At the DFT-LDA level, a Li atom occupying a Fe lattice site (Li_Fe) in a sheet of FeS (ferrous sulfide) (5.56% Li doping) shows an out-of-plane distance between the outermost atoms of 2.470 Å, an average of the 4 shortest interatomic distances from the doping site of 2.241 Å and a ΔA_atom/A_atom of 0.278 %. According to HSE06@PBE, the RbInTe₂ (101) surface [I4/mcm, #140] (t_film = 11.3 Å) has an electron affinity χ of 3.06 eV. According to PBE+D3(BJ), a 2D sheet of ordered BiSbSe₀.₅S₀.₅Te₂ [Cm, #8] (1 ML) has a theoretical Eg of 0.87 eV. At the HSE06 hybrid DFT level, ordered Hf₀.₂₅Zr₀.₂₅Ti₀.₅O₂ [C222, #21] shows a theoretical width of the largest electronic gap close to EF of 3.779 eV and a theoretical HOMO-LUMO gap of 3.779 eV. At the rev-vdW-DF2 level, VSeTe [P3̄m1, #164] shows a mean atomic volume of 22.8 Å³/atom. At the MACE-MPA-0+D3(BJ) (machine-learned potential) level, the (110) surface of rutile TiO2 [P42/mnm] (9.6 Å film) shows a surface energy of 0.98 J m⁻². Experimentally, TiO2 (rutile, P42/mnm) has a mean surface energy of 2.2 J/m² (anhydrous surface). At the DFT (PBE) level, CaZrCo₄Si₄ [C2/m, #12] shows a theoretical Eg of 0.00 eV. According to r2SCAN meta-GGA, the ramsdellite manganese dioxide (100) surface (t_film = 9.0 Å) (remark: not the ground state) has a total magnetic moment per atom of 1.00 μB per atom.